First-principles data

Q: What does AM05 give for Ba1 Ca4 P4 Sr1 in C2/m?
A: The ω_max(Γ) of the simulation cell is 263.9 cm-1.

Q: What does HSE give for Ag1 Ga1 Se4 Zn2 in I-42m?
A: The theoretical minimum vertical band gap is 1.782 eV.

Q: What does GGA-PBEsol give for Cs2 Ge1 Mg1 Te4 in I-42m (remark: without LO-TO splitting)?
A: The highest-frequency Γ mode without LO–TO splitting is 259 cm-1.

Task: estimate the GGA-PBEsol result for BaCa3S4 in Cmmm.
Answer: ε∞ (isotropic average) 5.225 and orientationally averaged refractive index in the long-wavelength limit 2.286